First-principles data

According to HISS, interstitial H near the interface of Al2O3 on In-terminated InAs(001) (2.1 Å into the InAs from interface 2, the lower cation-terminated (001) face of InAs against Al2O3, bonded to 1 As at charge +1, bonded to 1 In at charge -1) (remark: one site in one model; a metastable level in HSE06; includes a wider rearrangement of the stack; not converged with the cell's size; a charge may be bound only by the small cell; the same calculation in HSE06 missed its lab check) has a transition level above valence band of InAs (0/-1) of 0.39 eV.